Calculated properties

| Compound | Symmetry | Case | Theory | Remark | Result |
|---|---|---|---|---|---|
| Ti (titanium) | P63/mmc | 1/3[1-100](0001) slip, compressed by 3% perpendicular to the plane, with the work term for that constant stress included | DFT (r2SCAN) | not checked against measurements; this method probably overstates the magnetism | unstable stacking fault energy (relaxed only along the normal) 516 mJ/m²; fraction of the slip at the energy's maximum (relaxed only along the normal) 0.7; greatest restoring stress (relaxed only along the normal) 7.38 GPa; fault energy after the whole slip (relaxed only along the normal) 395 mJ/m² |
| ZnS | P63mc | slip by [0001] on (10-10), between atomic planes 2.20 Å apart | DFT (r2SCAN) | not checked against measurements; a relaxation didn't converge; the crystal came apart on this path, so it's no barrier to slip | unstable stacking fault energy (relaxed only along the normal) 1457 mJ/m²; fraction of the slip at the energy's maximum (relaxed only along the normal) 0.5; greatest restoring stress (relaxed only along the normal) 11.66 GPa |
| RuAl (ruthenium aluminide) | Pm-3m | [001](110) slip | RPBE on r²SCAN geometries | not checked against measurements | unstable stacking fault energy (relaxed only along the normal) 1058 mJ/m² |
| RhAl (rhodium aluminide) | Pm-3m | [001](110) slip | RPBE on r²SCAN geometries | not checked against measurements | unstable stacking fault energy (relaxed only along the normal) 1293 mJ/m² |
| SiC (silicon carbide) | F-43m | 1/2[1-10](111) slip, shuffle set, free-hole concentration of 10×10²⁰ cm⁻³ | LDA on r²SCAN geometries | not checked against measurements | unstable stacking fault energy (relaxed only along the normal) 3755 mJ/m² |
| HfN (hafnium nitride) | Fm-3m | 1/2[1-10](110) slip, in-plane biaxial strain of −2% (negative = compressive) | PBEsol on r²SCAN geometries | not checked against measurements | unstable stacking fault energy (relaxed only along the normal) 1500 mJ/m² |
| InP (indium phosphide) | F-43m | 1/6[11-2](111) slip, glide set, biaxially stretched by 2% parallel to the slip plane | DFT (r2SCAN) | not checked against measurements | unstable stacking fault energy (relaxed only along the normal) 1020 mJ/m²; fraction of the slip at the energy's maximum (relaxed only along the normal) 0.5; greatest restoring stress (relaxed only along the normal) 13.49 GPa; fault energy after the whole slip (relaxed only along the normal) 26.1 mJ/m² |
| Ru (ruthenium) | Fm-3m | 1/6[11-2](111) slip | DFT (r2SCAN) | not checked against measurements | unstable stacking fault energy (relaxed only along the normal) 558 mJ/m²; fraction of the slip at the energy's maximum (relaxed only along the normal) 0.47; greatest restoring stress (relaxed only along the normal) 12.05 GPa; fault energy after the whole slip (relaxed only along the normal) -610 mJ/m² |
| BeCu | Pm-3m | [001](110) slip | DFT (r2SCAN) | not checked against measurements; the true top may lie between two points | unstable stacking fault energy (also relaxed sideways) 749 mJ/m²; fraction of the slip at the energy's maximum (also relaxed sideways) 0.26 |
| Sn (tin) | I41/amd | [001](010) slip | RPBE on r²SCAN geometries | not checked against measurements | unstable stacking fault energy (relaxed only along the normal) 173 mJ/m² |
| FeAl (iron monoaluminide) | Pm-3m | [001](110) slip | DFT (r2SCAN) | not checked against measurements | unstable stacking fault energy (relaxed only along the normal) 1496 mJ/m²; fraction of the slip at the energy's maximum (relaxed only along the normal) 0.5; greatest restoring stress (relaxed only along the normal) 21.61 GPa |
| BN (boron nitride) | F-43m | 1/2[1-10](111) slip, shuffle plane, n-type with a carrier density of 2×10²⁰ cm⁻³ | LDA on r²SCAN geometries | not checked against measurements | unstable stacking fault energy (relaxed only along the normal) 7240 mJ/m² |
| Si (silicon) | Fd-3m | 1/2[1-10](111) slip, on the shuffle plane, slip plane stretched equibiaxially by 2% | PBEsol on r²SCAN geometries | not checked against measurements | unstable stacking fault energy (also relaxed sideways) 1478 mJ/m² |
| InSb | F-43m | slip by 1/2[1-10] on (111), in the shuffle set, under 2% tensile biaxial strain in the plane | HSE06 on r²SCAN geometries | not checked against measurements; the cell has little or no gap | unstable stacking fault energy (also relaxed sideways) 745 mJ/m² |
| AlAs (aluminum arsenide) | F-43m | 1/6[11-2](111) slip, glide-set plane, 2% in-plane biaxial compression | PBEsol on r²SCAN geometries | not checked against measurements | unstable stacking fault energy (relaxed only along the normal) 1385 mJ/m²; fault energy after the whole slip (relaxed only along the normal) 8.8 mJ/m² |
| C (carbon) | Fd-3m | 1/2[1-10](111) slip, on the shuffle plane, slip plane stretched equibiaxially by 2% | DFT (r2SCAN) | not checked against measurements | unstable stacking fault energy (relaxed only along the normal) 8915 mJ/m²; fraction of the slip at the energy's maximum (relaxed only along the normal) 0.5; greatest restoring stress (relaxed only along the normal) 129.98 GPa |